{"formula": "reduced-density amorphous InGaZnO₄ (ρ = 4.75 g cm⁻³)", "case": "O atom (bonded to 1 In, 1 Ga and 1 Zn at 1.84 to 2.00 Å), defect-free, quenched sample 7", "xc": "r2SCAN with semicore states", "remark": "such values missed their lab check; a learned potential made the glass", "¹⁷O quadrupole coupling C_Q (eQV_zz/h) [MHz]": 5.07}
{"formula": "amorphous mixed oxide of indium, gallium and zinc in the atomic proportions 3:1:2", "case": "O atom (bonded to 4 In at 2.10 to 2.24 Å), defect-free, quenched sample 4", "xc": "LAK on r2SCAN geometries", "remark": "such values missed their lab check; a learned potential made the glass; the sign means little, as η is near 1", "¹⁷O quadrupole coupling C_Q (eQV_zz/h) [MHz]": 1.49}